Compound; Symmetry; System; Functional; Remark; Result
Ir4S3OCl4; P3m1; -; r2SCAN+rVV10; without LO-TO splitting; top optical phonon 508 cm-1
tetragonal CuAlTe2 (copper aluminum ditelluride); I-42d, #122; -2.4% biaxial strain in the (001) plane; optB86b-vdW+U; -; "energy relative to the unstrained cell 6.467 meV/atom; mean in-plane stress, positive in tension -1.597 GPa"
orthorhombic Fe3Mn2; Fmmm, #69; -; PET-OMat-S (machine-learned potential); -; lowest optical phonon at the zone centre (negative if imaginary) 61.24 cm⁻¹
tetragonal MgK2SiS4; I-42m, #121; -; MACE-MPA-0 (machine-learned potential); -; lowest optical phonon at the zone centre (negative if imaginary) 60.73 cm⁻¹
hexagonal NbBe2; P6/mmm, #191; -; DFT-LDA; -; lowest optical phonon at the zone centre (negative if imaginary) 424.0 cm⁻¹
CaLaMg4As4; C2/m; -; GGA-PBEsol; -; calculated band gap 0.0 eV
monoclinic GaIn3N3Sb; Pm, #6; -; GGA-PBEsol; -; lowest optical phonon at the zone centre (negative if imaginary) 55.77 cm⁻¹
orthorhombic Cs3FrI4; Cmmm, #65; on the lattice of FrCs3Br4; HSEsol; without LO-TO splitting; top optical phonon 99 cm-1